First-principles data

monoclinic Sn<sub>2</sub>Mg<sub>2</sub>GeO<sub>8</sub> (C2/m), Si<sub>Sn</sub>, 1 in 4
functional: OFR2
remark: doubtful: it includes the strain energy of another functional's geometry
substitution energy: -3.09 eV

cubic NbHfSrBaO<sub>6</sub> (F-43m), F<sub>O</sub>, 1 in 24
functional: GGA-PBEsol
remark: doubtful
substitution energy: 0.94 eV

tetragonal GaCu<sub>2</sub>Ti<sub>3</sub> (P4/mmm), Hg<sub>Ga</sub>, 1 in 4
functional: r2SCAN+SOC
substitution energy: 1.16 eV

Co2AlSi2 (P-3m1), Sn substituting for Si, 1 in 18
functional: r²SCAN
substitution energy: 1.64 eV

trigonal W<sub>2</sub>SSe<sub>3</sub> (P3m1), Mo<sub>W</sub> (site 4 of 4), 1 in 12
functional: optPBE-vdW
remark: doubtful: it includes the strain energy of another functional's geometry
substitution energy: -0.42 eV

Ru2Al3 (I4/mmm), As substituting for Ru, 1 in 10
functional: LDA
remark: doubtful: it includes the strain energy of another functional's geometry
substitution energy: 2.55 eV

tetragonal TaN (I4<sub>1</sub>md), S<sub>N</sub>, 1 in 18
functional: HSE06
remark: doubtful: it includes the strain energy of another functional's geometry
substitution energy: 3.23 eV

Ca2RhNiGe2 (P-4m2), Pt substituting for Rh, 1 in 4
functional: r²SCAN
substitution energy: -0.14 eV

monoclinic Nb<sub>2</sub>TiZnO<sub>8</sub> (P2), Al<sub>Zn</sub>, 1 in 4
functional: HSE06
remark: doubtful: it includes the strain energy of another functional's geometry
substitution energy: -2.40 eV

trigonal Zn<sub>2</sub>Ni<sub>3</sub>Hf (P-3m1), Cd<sub>Zn</sub> (next to 3 Hf, 8 Ni and 3 Zn), 1 in 12
functional: r2SCAN+rVV10
substitution energy: 0.74 eV

monoclinic Zn<sub>3</sub>Cd<sub>3</sub>S<sub>2</sub>Se<sub>4</sub> (Pm), Te<sub>S</sub> (next to 2 Cd and 2 Zn), 1 in 4
functional: PET-MAD-S 1.6 (machine-learned potential)
substitution energy: 1.02 eV

monoclinic Hf<sub>5</sub>S<sub>6</sub>Se<sub>2</sub>Te<sub>2</sub> (Cm), Lu<sub>Hf</sub> (next to 4 S, 1 Se and 1 Te), 1 in 10
functional: vdW-DF2
remark: doubtful
substitution energy: -0.63 eV